Simulation summary

## Si (silicon) (Fd-3m), in uniaxial strain normal to (110), lateral lattice held
HSE06 on r²SCAN geometries results
remark: on a coarse k-mesh that may miss the band edges
band-gap energy at the highest point of the r2SCAN stress–strain curve: 0.06 eV